DFT results

Crystal	Space group	System	Functional	Net p spin on the atom (in its PAW sphere) [electrons]
HfZrO4	Pc	interstitial N, polar orthorhombic phase, Hf and Zr in alternate (001) planes, charge 0, spin 1/2, about C1 symmetry, nucleus: N with 1 O at 1.34 Å, 1 Hf at 2.11 Å and 2 Zr at 2.12 to 2.89 Å, part of the defect and with the most spin	HSE06 hybrid DFT	0.477